Calculations on LaMg₆Cu₂ in P4/mmm, #123 with r2SCAN yield an interband ε2 (0.5 eV) of 89, an interband ε2 (0.75 eV) of 42, an interband ε2 (1 eV) of 34, an interband ε2 (1.25 eV) of 35, an interband ε2 (1.5 eV) of 26 and an interband ε2 (2 eV) of 18.
With r2SCAN+rVV10, we obtain for C₃N in Cmmm, #65 an interband ε2 (3 eV) of 2.7 and an interband ε2 (5 eV) of 2.0.
Calculations on MnCo₃ in P4/mmm, #123 with r2SCAN yield an interband ε2 (3 eV) of 16 and an interband ε2 (5 eV) of 6.1.
With r2SCAN, we obtain for Sc₃Ru₂ in I4/mmm, #139 an interband ε2 (0.5 eV) of 33, an interband ε2 (0.75 eV) of 22, an interband ε2 (1 eV) of 26, an interband ε2 (1.25 eV) of 27, an interband ε2 (1.5 eV) of 22 and an interband ε2 (2 eV) of 16.
Calculations on Ba₂Au₅Zn₅ in Amm2, #38 with r2SCAN yield an interband ε2 (3 eV) of 9.5 and an interband ε2 (5 eV) of 5.2.
With r2SCAN, we obtain for CoPt₃ in R3̄m, #166 an interband ε2 (3 eV) of 14 and an interband ε2 (5 eV) of 5.2.
Calculations on YPdAl₆ in P4/mmm, #123 with r2SCAN yield an interband ε2 (0.5 eV) of 42, an interband ε2 (0.75 eV) of 40, an interband ε2 (1 eV) of 37, an interband ε2 (1.25 eV) of 33, an interband ε2 (1.5 eV) of 32 and an interband ε2 (2 eV) of 27.
Calculations on Sc₄MgCuGa₂ in R3̄m, #166 with r2SCAN yield an interband ε2 (0.5 eV) of 34, an interband ε2 (0.75 eV) of 30, an interband ε2 (1 eV) of 21, an interband ε2 (1.25 eV) of 23, an interband ε2 (1.5 eV) of 25 and an interband ε2 (2 eV) of 21.